Computed values

r2SCAN predicts that a Zn atom (bonded to 5 O; 2.44 Å from the defect) at interstitial H (charge -1; as a hydroxyl; nearest metals Ga at 2.3 Å, Ga at 2.4 Å, Zn at 2.4 Å, In at 2.6 Å and Zn at 2.7 Å) in am-InGaZnO4 (remark: such values missed their lab check; a learned potential made the glass; it may ionize in a larger cell; metals trap two of the electrons, and in HSE06 such forms are almost never as stable as charge +1; includes a lasting rearrangement of the glass) has a ⁶⁷Zn quadrupolar coupling constant C_Q of 21.6 MHz and an asymmetry parameter η of the electric field gradient tensor of 0.19.